LiCu₃AgZn₄ intermetallic (Imm2) by r²SCAN+SOC → density of electronic states g(E) within roughly 0.4 eV on either side of the Fermi level 0.256 states/eV per atom, LiAg₄Zn₄–LiCu₄Zn₄ mixing energy (I4/mmm endmembers as reference) 19.84 meV/atom
delta-Al₃Ni₂(112̄0) slab, 8.0 Å film by DFT-PBEsol → work function 4.77 eV
Sc₄Zn intermetallic (I4/mmm), (101) facet, 9.6 Å film by hybrid DFT (HSE06) (remark: doubtful: it includes the strain energy of another functional's geometry) → surface energy 1.43 J/m2
YRhZn₄ intermetallic (F4̄3m), Hf_{Y}, 1 in 4 by DFT (r2SCAN) → unit-cell parameter a 7.157 Å, mean distance between the dopant and its 16 nearest neighbours 2.927 Å, atomic volume change ΔΩ/Ω_0 -0.992 %
hafnium copper germanide (HfCuGe₂) (P4/nmm), (100) facet, 9.4 Å film by DFT-PBEsol → work function 4.46 eV
calcium molybdenum oxide (Ca₆MoO₈) (Fm3̄m), neutral Moᵢ, 30-atom cell by DFT (r2SCAN) → density of electronic states g(E) within roughly 0.4 eV on either side of the Fermi level 0.038 states/eV per atom, spin polarization near E_F 44.12 %, total magnetic moment per cell 4 Bohr magnetons, maximum local spin moment 1.864 Bohr magnetons
TaPt₂SSe₅ (P3m1), Sb_{S}, 1 in 4 by r²SCAN+SOC → density of electronic states g(E) within roughly 0.4 eV on either side of the Fermi level 0.282 states/eV per atom
TiTa₂Nb₅ intermetallic (I4/mmm), vanadium dopant on a titanium site, 1 in 4 by DFT-PBEsol → density of electronic states g(E) within roughly 0.4 eV on either side of the Fermi level 1.471 states/eV per atom
lanthanum rhodium zinc germanide (La₂Rh₄ZnGe₃) (P4̄m2), neutral Rh_{Ge} (4-fold site), 30-atom cell, from the pure elements by DFT-PBEsol → ΔE_f 1.26 eV
UIrSi3 (I4mm), Pt substituting for Ir, 1 in 5 by rVV10 → substitutional energy 0.29 eV
CaGaAlS4 (C2/c), Sn substituting for Ga, 1 in 6 by hybrid DFT (HSE06) → calculated largest spacing between adjacent energy levels near the Fermi level 1.010 eV, calculated occupied-unoccupied gap 0.849 eV, total magnetic moment per cell 1 Bohr magnetons, maximum local spin moment 0.208 Bohr magnetons
Ta₂Cr intermetallic (I4/mmm) by OFR2 → density of electronic states g(E) within roughly 0.2 eV on either side of the Fermi level 1.170 states/eV per atom, ⟨v_F⟩ 3.661 10⁵ m/s
Hf₃Ru₂Pd intermetallic (P4/mmm), (101) facet, 12.1 Å film by BEEF-vdW (remark: doubtful: it includes the strain energy of another functional's geometry) → surface energy 2.34 J/m2
Sr2Pd2In3 (C2/m), (001) surface, 7.0 Å film by DFT (r2SCAN) → average nearest-neighbor distance ⟨d_NN⟩ 2.884 Å, vertical distance between the film's topmost and bottommost nuclei 5.918 Å, minimum nearest-neighbour distance 2.764 Å
Sn3Ge2Si3 (P3m1) by DFT-PBEsol → density of electronic states g(E) within roughly 0.4 eV on either side of the Fermi level 0.185 states/eV per atom
ScMnRh₆ intermetallic (Pmmm), neutral Oᵢ, 32-atom cell, from the pure elements by r²SCAN+rVV10 (remark: doubtful: it includes the strain energy of another functional's geometry) → ΔE_f -1.61 eV